DFT results

r2SCAN+U gives Ta3V5O20 (P4) a net spin moment of 0.0 μ_B/atom.

DFT-r2SCAN gives Be₂Co₆Ga₃Ti (Immm, #71) a shear modulus μ of 102 GPa and a Young's modulus E of 255 GPa.

r2SCAN+rVV10 gives Pb₃Se₄Sr (Pm3̄m, #221) a K_0 of 53 GPa.

DFT-r2SCAN predicts that B₆BeC (C2/m, #12) has an E_f of -0.2 eV/atom.

DFT-r2SCAN predicts that ScOsGe (P-62m) has a calculated E_g of 0.0 eV.

AMSET without the carriers' screening of phonons (r2SCAN's bands fitted to HSE06's, with spin-orbit coupling) predicts that LaSc3Te6 (C2/m) (temperature: 900, bands: hse06, carriers: electrons, doping: 19) has a Seebeck coefficient calculated with AMSET at 900 K and an electron concentration of 10¹⁹ cm⁻³ of -441 μV/K, a peak n-type thermoelectric power factor S²σ at 900 K from AMSET of 15.7 μW/(cm K²), a maximum n-type power factor along the best axis at 900 K (AMSET) of 20.2 μW/(cm K²), an AMSET peak σS² along the most favourable axis divided by σS² along the least favourable axis at equal n-type doping and 900 K of 2.0 and a maximum n-type thermoelectric figure of merit at 900 K for an assumed κ_L of 0.89.

r2SCAN+rVV10 gives ordered Cd₀.₇₅Zn₀.₂₅Se (P4̄3m, #215) (temperature: 300) a κ_ph ∥ c (300 K, BTE, r2SCAN) of 4.86 W/mK.

DFT-HSE06 gives M-type LuTaO4 (C2/c) a calculated E_g of 5.8 eV.